Computed values

When the initial uptake of (cyclopentadienyl)tris(dimethylamido)hafnium after the inhibitor acetic acid (100 Pa; a full layer wherever it stays) on clean tungsten (110) versus OH-terminated amorphous SiO₂ (4.1 OH/nm²) (at 10 Pa precursor) is calculated with transition-state theory on optB88-vdW//r2SCAN+rVV10 (no better than guessing on published processes) (remark: r2SCAN+rVV10 missed its lab check on sticking probabilities; first steps on ideal surfaces, not a film's selectivity; one patch of a glass that a learned potential made; the slab has a lower form; this approach missed its lab check on selectivity; uptake on SiO2 may be too low; uptake on W(110) is rough), the log10 of the uptake rate on W(110) over that on SiO2 (150 °C) is -47.1.